Computed values

reaction HCl* + O* → OH* + Cl* on Al-terminated θ-CuAl2(001) | harmonic transition-state theory on rev-vdW-DF2 (remark: this method missed its lab check on barriers; no saddle, as the path falls straight to the products) | log10 of the forward rate constant in s⁻¹ (200 °C, per site at unit coverages) 12.7 | log10 of the forward rate constant in s⁻¹ (300 °C, per site at unit coverages) 12.6 | log10 of the forward rate constant in s⁻¹ (400 °C, per site at unit coverages) 12.5
Ir(acac)(CO) adsorbed on Al/Ir-terminated IrAl(110), acac: acetylacetonate | rev-vdW-DF2 | shortest bond from adsorbate Ir to surface Al 2.36 Å | shortest bond from adsorbate Ir to surface Ir 2.79 Å | shortest bond from adsorbate C to surface Ir 2.00 Å | shortest bond from adsorbate O to surface Al 1.89 Å | shortest bond from adsorbate O to surface Ir 2.23 Å | longest C-C bond length within the adsorbate 1.53 Å
Si–O bond cleavage in SiF$_{3}$-OGe(OH)$_{3}$ (a cluster model of SiGe oxide) by aqueous HF$_{2}$⁻, 1 M etchant, 3 more waters treated explicitly, associative channel | ωB97M-V/SMD//B3LYP-D4 (remark: this method missed its lab check; the change with temperature is unreliable) | Gibbs energy barrier at 80 °C (largest rise from the reactants or any minimum reached first) 26.5 kJ/mol | log10 of the Eyring rate per bond in s⁻¹ (80 °C, 1 mol/L of etchant) 8.9
reaction Al(N(CH3)2)2(CH3O)* → Al(N(CH3)2)2* + CH3O* on Al-terminated Al3Ta(110) | harmonic transition-state theory on rev-vdW-DF2 (remark: this method missed its lab check on barriers) | log10 of the forward rate constant in s⁻¹ (200 °C) 6.3 | log10 of the forward rate constant in s⁻¹ (300 °C) 7.6 | log10 of the forward rate constant in s⁻¹ (400 °C) 8.6 | log10 of the backward rate constant in s⁻¹ (300 °C, per site at unit coverages) 10.9 | log10 of the reaction probability per collision from the gas (300 °C) 0.0
bare TiN(100), reaction InCp → C5H4In* + H* (by C-H scission, with the H going to the surface's N; InCp = (cyclopentadienyl)indium), 1.16 nm² cell, gas at 10 Pa | transition-state theory on optB88-vdW//r²SCAN+rVV10 (remark: r2SCAN+rVV10 missed its lab check on sticking probabilities; its electronic state is in doubt; with estimated vibrations) | log10 of the rate constant of the reaction from the adsorbed state in s⁻¹ (250 °C) 0.8
c-silicon, $\mathrm{Ti_{Si}}$, charge -1, spin 1/2, about D2d symmetry, nucleus: Si with 4 Si at 2.35 to 2.36 Å, 7.71 Å from the atom with the most spin, mean of 4 alike | HSE06 (remark: sensitive to the k-mesh) | net spin on the atom (in its Voronoi cell) -0.001 electrons
monolayer NbOBr$_{2}$ (NbOI$_{2}$ type), relaxed from a polar start | LDA (remark: not checked against measurements; it has no polar well) | lattice constant along the metal-oxygen chain axis 3.814 Å | lattice constant along the halogen-bridged axis 6.903 Å | thickness between its outer atomic planes 4.15 Å | metal dimerization (long minus short metal-metal distance across the halogen bridges) 0.951 Å
RuBr(CO)$_{2}$⁺ formation from gas-phase RuBr$_{2}$(CO)$_{2}$ (e⁻ + RuBr$_{2}$(CO)$_{2}$ → RuBr(CO)$_{2}$⁺ + Br + 2e⁻) | B2GP-PLYP-D3(BJ)//ωB97X-D3(BJ) (remark: not checked against measurements) | thermochemical threshold energy at 0 K 11.21 eV